{"formula": "Sn_Zr in ZrSi2(021) (Si-terminated, site depth 4.3 Å)", "case": "axes c < a < b", "xc": "r2SCAN+rVV10 on rescaled rev-vdW-DF2 geometries", "remark": "the same calculation in rev-vdW-DF2 missed its lab check on pure metals", "impurity formation energy E_form for Sn in place of Zr, relative to the elemental solids α-Sn and Zr [eV]": 5.62}
{"formula": "CoSi(100) slab with one Ir atom substituted at the Si site 0.6 Å below its Co/Si-terminated surface", "xc": "r2SCAN+rVV10 on rescaled rev-vdW-DF2 geometries", "remark": "the same calculation in rev-vdW-DF2 missed its lab check on pure metals; the slab may have a lower magnetic state; the clean slab may be magnetic", "substitutional energy of Ir at the Si site (μ_Ir and μ_Si from the pure solids) [eV]": 2.04}
{"formula": "one Sc atom filling a monovacancy 2.5 Å beneath the Cu(110) surface", "xc": "rev-vdW-DF2", "remark": "this method missed its lab check on pure metals", "substitutional energy of Sc at the Cu site (μ_Sc and μ_Cu from the pure solids) [eV]": -0.47, "solute segregation energy (zero at the corresponding site 3.7 Å deep, negative where this site is more stable) [eV]": -0.28}
{"formula": "one H atom filling a monovacancy 1.5 Å beneath the W(100) surface", "case": "H sits at the side of the vacancy, whose formation is included", "xc": "BEEF-vdW on rescaled rev-vdW-DF2 geometries", "remark": "the same calculation in rev-vdW-DF2 missed its lab check on pure metals; metastable, as a structure with a displaced host atom lies over 1 eV lower", "energy to substitute H for W, with H from ½ H2(g) and W returned to W(s) [eV]": 2.32, "solute segregation energy (zero at the corresponding site 4.6 Å deep, negative where this site is more stable) [eV]": -1.33}
{"formula": "substitutional Br on a top-layer Si site of the Si/Ti-terminated C54 TiSi2(131) surface", "case": "axes a < b < c, Br relaxes off the site", "xc": "BEEF-vdW on rescaled rev-vdW-DF2 geometries", "remark": "the same calculation in rev-vdW-DF2 missed its lab check on pure metals", "E_sub (Br from HBr(g) − ½H2(g), Si to Si(s)) [eV]": -1.68, "solute segregation energy (zero at the corresponding site 4.6 Å deep, negative where this site is more stable) [eV]": -3.83}
{"formula": "Ir_Ni in NiSi2(111) (Si-terminated, site depth 3.8 Å)", "xc": "rev-vdW-DF2", "remark": "this method missed its lab check on pure metals", "reaction energy for substituting Ir for Ni, consuming solid Ir and forming ferromagnetic solid Ni [eV]": -0.56}
{"formula": "one Ta atom filling a monovacancy 2.5 Å beneath the Mo(111) surface", "xc": "BEEF-vdW on rescaled rev-vdW-DF2 geometries", "remark": "the same calculation in rev-vdW-DF2 missed its lab check on pure metals", "substitutional energy of Ta at the Mo site (μ_Ta and μ_Mo from the pure solids) [eV]": -0.33, "solute segregation energy (zero at the corresponding site 5.2 Å deep, negative where this site is more stable) [eV]": 0.05}
{"formula": "Pd on Cu's site in amorphous Cu50Zr50", "case": "mean over sites", "xc": "PBEsol on r2SCAN geometries", "remark": "not checked against measurements; a learned potential made the glass", "substitutional defect formation energy (bulk Pd and bulk Cu reservoirs) [eV]": -0.91}
{"formula": "H in place of one Ru atom in the top plane of the stepped Ru(10-15) surface", "case": "H sits at the side of the vacancy, whose formation is included", "xc": "rev-vdW-DF2", "remark": "this method missed its lab check on pure metals", "energy to substitute H for Ru, with H from ½ H2(g) and Ru returned to Ru(s) [eV]": 0.05, "solute segregation energy (zero at the corresponding site 3.9 Å deep, negative where this site is more stable) [eV]": -2.51}
{"formula": "Ti5Si3(0001) slab with one Mo atom substituted at the Ti site 5.1 Å below its Si/Ti-terminated surface", "xc": "RPBE on rescaled rev-vdW-DF2 geometries", "remark": "the same calculation in rev-vdW-DF2 missed its lab check on pure metals", "substitutional energy of Mo at the Ti site (μ_Mo and μ_Ti from the pure solids) [eV]": 0.73}
{"formula": "NiSi(010) slab with one Sn atom substituted at the Si site 3.3 Å below its Ni/Si-terminated surface", "case": "axes b < a < c", "xc": "r2SCAN+rVV10 on rescaled rev-vdW-DF2 geometries", "remark": "the same calculation in rev-vdW-DF2 missed its lab check on pure metals", "impurity formation energy E_form for Sn in place of Si, relative to the elemental solids α-Sn and Si [eV]": 1.29, "solute segregation energy (zero at the corresponding site 5.0 Å deep, negative where this site is more stable) [eV]": -0.12}
{"formula": "substitutional Pd at the Mo site 1.2 Å below the Si-terminated (10-11) surface of hexagonal MoSi2", "xc": "RPBE on rescaled rev-vdW-DF2 geometries", "remark": "the same calculation in rev-vdW-DF2 missed its lab check on pure metals", "substitutional energy of Pd at the Mo site (μ_Pd and μ_Mo from the pure solids) [eV]": 0.50, "solute segregation energy (zero at the corresponding site 4.6 Å deep, negative where this site is more stable) [eV]": -0.87}